DFT results

Compound; System; Method; Remark; Result
H-passivated Si(100)-2×1 surface made up of H–Si–Si–H dimers; band of the bend of SiH bonded to three Si (4 modes per cell) at the reacting site before the step Si-H* + HfI4 → Si-HfI3* + HI, 1.2 nm² cell; rev-vdW-DF2; -; harmonic wavenumber (intensity-weighted mean) 592 cm-1
a-SiO2 (4.1 OH/nm²); "band of the rock of SiH2 bonded to I and O (mixed with the skeletal bend at SiH2 bonded to I and O; twist of SiH2 bonded to I and O; one mode per cell) at the reacting site after the step O-H* + SiH2I2 → O-SiH2I* + HI, 1.5 nm² cell"; PBEsol; "such values missed their lab check in r2SCAN+rVV10; one small patch, and a learned potential made the glass; the product may have lower forms"; harmonic wavenumber 541 cm-1
beta-trisilicon tetranitride; C–P defect pair (C_Si–P_Si), charge +1, Cs symmetry, local vibrational mode: the 2nd highest of 5; r2SCAN; -; "harmonic wavenumber 1248 cm-1; harmonic wavenumber (¹³C in place of ¹²C at the defect's C) 1237 cm-1; harmonic wavenumber (¹⁵N in place of ¹⁴N at an N 1.54 Å from the defect's P) 1219 cm-1"